Computed values

Q: What does r²SCAN give for Sm2ReO5 in P4/n?
A: The B_0 is 147 GPa.

Q: What does r2SCAN+rVV10 give for ordered Cu2Cd0.5Zn0.5SnS4 in P-42m?
A: The B_0 is 78 GPa.

Q: What does r²SCAN give for Co2Al2Si in P-3m1?
A: The B_0 is 175 GPa.

Task: estimate the r2SCAN+U result for SrV2(P2O7)2 in P-1.
Answer: B_0 73 GPa